## Si2CGe [#12], (010)-oriented surface, slab thickness = 5.3 Å
PBEsol results
specific surface energy: 0.91 J/m^2